HSE06 gives Ag2MnAsS4 (space group No. 82) a theoretical bandgap of 0.23 eV.
r²SCAN predicts that Zr3N2S (space group No. 194) has a 450 nm reflectance of 67 %, a 550 nm reflectance of 75 %, a 633 nm reflectance of 73 % and a 650 nm reflectance of 72 %.
r2SCAN+rVV10 shifted to the HSE06 gap predicts that Na3GaSe3 (space group No. 14) has a direct absorption onset at α = 1 μm⁻¹ of 3.31 eV, a theoretical offset of the absorption onset above the band gap of 0.07 eV, a direct absorption onset at α = 10 μm⁻¹ of 3.78 eV, a direct absorption coefficient at 589 nm of 0.00 per μm and an ideal solar cell efficiency for a 0.5 μm thick absorber with direct absorption only of 2.2 %.
r²SCAN gives Sc5Ir2Sn4 (space group No. 55) a ρλ product along the least favorable axis of 75.0 ×10⁻¹⁶ Ω m².
r²SCAN predicts that V11CrB8 (space group No. 10) has an interband contribution to ε_2 at 3 eV of 21 and an interband contribution to ε_2 at 5 eV of 12.
HSE06 predicts that C8H14ClGaN6S2 (space group No. 2) has a theoretical minimum direct energy gap of 2.32 eV and a theoretical band gap with SOC of 2.27 eV.
r²SCAN gives Nb4NiP (space group No. 124) an EFG V_zz (Nb) of 3.79 ×10²¹ V/m², a (V_xx − V_yy)/V_zz at the Nb site of 0.35, a magnitude of the Nb quadrupole coupling constant of 29.4 MHz, a highest nuclear quadrupole resonance frequency of niobium of 4.85 MHz, an EFG V_zz (Ni) of 2.57 ×10²¹ V/m² and a (V_xx − V_yy)/V_zz at the Ni site of 0.00.
HSE06 gives ZnInBr3 (space group No. 1) a theoretical bandgap of 3.70 eV.
r²SCAN gives Hf3Ni2Pd2P4 (space group Pm) a mean Hf Bader volume of 12.8 Å3, a mean Ni Bader volume of 11.8 Å3, a mean Pd Bader volume of 17.2 Å3 and a mean P Bader volume of 18.5 Å3.
r2SCAN+rVV10 gives LiPuBr6 (space group No. 12) an electron effective mass along a direction 4° from [001] of 46 m_e.
r²SCAN predicts that ThRh2Cd (space group No. 123) has a shortest Rh–Cd bond length of 2.93 Å and a shortest Th–Rh bond length of 2.93 Å.
r2SCAN+rVV10 gives KTl2IrBr8 (space group No. 10) a CIELAB lightness of 44, an a* value of 5, a CIELAB yellow-blue coordinate b* of -5 and a C* (CIELAB color) of 7.